PET-OMAD-S (machine-learned potential) gives ordered Hf0.5Ti0.5C (Pmmn) (remark: without LO-TO splitting) a top zone-centre optical mode of 684 cm-1. MS-PBEl predicts that CGaHfNb (P-3m1) has a ΔH_f of -0.70 eV atom⁻¹. DFT (PBEsol) gives PdPt3Si4Zn2 (C2) a ΔH_f of -0.51 eV atom⁻¹. HLE17 gives BeCaN4Si2 (I-4) a harmonic average of the effective mass of holes over crystal directions of 4.308 m0.